Calculated properties

crystal	symmetry	system	measured	functional	remark	result
AsCu₃	Pm3̄m	(111) face, slab: large	-	the study of adsorption in HSE06+D4 (starting from r²SCAN's structures)	-	S* adsorption energy ΔE_ads (hybrid DFT, HSE06+D4) -0.982 eV
HfN₂Ti	R3̄m	dilute Ga impurity	-	DFT-r2SCAN	-	ΔH_sol(Ga on Hf site) 2.04 eV; heat of solution of gallium on the hafnium sublattice at the solubility limit 2.04 eV; change in supercell volume on replacing one hafnium atom with gallium -2.9 Å³
altaite (PbTe)	-	(100) face	PbTe (Fm-3m): ionisation energy = 4.9 eV (photoemission threshold)	DFT-r2SCAN	-	ionization potential (IP) 4.76 eV
Ba24Sr7ZnO32	R3m	-	-	r²SCAN0	-	volumetric mass density 5.78 g/cm3; energy relative to the most stable decomposition products 51 meV per atom
Al₂₇As₁₈Cu₉Se₁₇Te	Pmm2	-	-	r²SCANh	-	net spin moment 0.00 Bohr magnetons per atom
Fe₃InSn₂	P6/mmm	(0001) face	-	DFT-r2SCAN	-	r2SCAN-calculated energy of nondissociative adsorption of CO₂ -0.51 eV
Ag₇BiCr₈S₃₂Zr₈	Fmm2	-	-	DFT-r2SCAN	the magnetic order is undecided	net spin moment 0.46 Bohr magnetons per atom
LiNbO₆Te	R3	-	-	HSE06 with spin-orbit coupling	-	HSE06 direct–fundamental gap difference including SOC 0.33 eV; decrease in the HSE06 bandgap on including SOC 0.00 eV
InScTe₃	R3m	-	-	DFT-HSE06	-	calculated direct gap Eg^dir 1.31 eV; calculated band gap including spin-orbit coupling 0.92 eV
Co₂InSn	Fm3̄m	(110) face	-	DFT-r2SCAN	-	surface energy 0.96 J/m^2
InGa7N8	Cm	-	-	DFT-HSE06	-	calculated energy band gap 2.74 eV
GePb₂Se₂Te	P3m1	-	-	DFT-HSE06	-	calculated energy band gap 0.89 eV
Cu₃Pm	P6₃/mmc	-	-	DFT-r2SCAN	4f moments left out	net spin moment 0.00 Bohr magnetons per atom
MgCd2ZnTe4	I-4	-	-	DD-r²SCANH with spin-orbit coupling	-	minimum direct energy gap less the fundamental gap with the dielectric-dependent hybrid DD-r²SCANH 0.00 eV
BiFe₁₅Pt₄₀	P1	-	-	DFT-r2SCAN	-	maximum local moment m_max 3.46 μB; μ0M 0.88 T; spin polarization ratio at the Fermi energy (absolute value) 52 %; energy of the lowest non-ferromagnetic order relative to the ferromagnetic state 25 meV per magnetic atom
Al₂GeTe	I4̄2d	-	-	DFT-HSE06	-	calculated direct gap Eg^dir 1.63 eV